Computed values

crystal & case & theory & remark & result \\
\hline
a-GaZnO (Ga:Zn = 5:1) & O atom (bonded to 2 Ga and 1 Zn; to 2 Ga and 2 Zn without the defect; 2.84 Å from the defect) at an O vacancy (charge +2; the missing O was bonded to 3 Ga; nearest metals Ga at 2.0 Å, Ga at 2.1 Å, Ga at 2.7 Å, Ga at 2.7 Å and Zn at 3.2 Å) & LAK on r2SCAN geometries & such values missed their lab check; a learned potential made the glass & ¹⁷O QCC (C_Q) -4.66 MHz \\
hydroxylated (101) face of α-cristobalite SiO₂ with 4.9 OH nm⁻² present as single silanols & band of the Si-O stretch of OH bonded to Si (the lower in wavenumber of 2 such; one mode per cell) at the reacting site before the step O-Mo(NMe2)3* → O-MoH(NMe2)2* + MeN=CH2 (earlier: Mo(NMe2)4 binds at O-H and loses NMe2 as HNMe2), cell covering 1.6 square nanometres & rev-vdW-DF2 & - & mean length of the bonds involved in the stretch 1.646 Å \\
P42/nmc tetragonal ZrO₂, Sc on 12.5% of cation sites, compensating O vacancies on 3.12% of O sites & epitaxial constraint: polar phase (001), biaxial strain -2%, orientation of lowest energy for this phase, 1 SQS, Zr₂₈Sc₄O₆₂ & r2SCAN+rVV10 & - & cell volume normalised by the number of cation sites 32.89 Å³; mean biaxial stress (tension positive) -3.4 GPa \\
hydroxylated anatase TiO2(001), with 4.7 terminal OH per nm² & C atom (bonded to H, N and C; one of 2 alike) of intact adsorbed pyridine, coverage 0.78 per nm² & r2SCAN on r2SCAN+rVV10 geometries & the real surface's full reconstruction is left out & ground-state Bader charge of C 0.41 e; Bader atomic charge q(C) in the core-hole final state, hole charge counted -0.71 e; adsorbate's uptake of Bader electrons in response to core ionisation (overstates the charge transfer) 0.13 \\